Simulation summary

[r2SCAN+rVV10//rev-vdW-DF2] SiBr3 adspecies on the Si termination of Mo5Si3(110) (remark: the same calculation in rev-vdW-DF2 missed its lab check): formation energy (against HBr(g), SiH4(g) and H2(g)) = -3.56 eV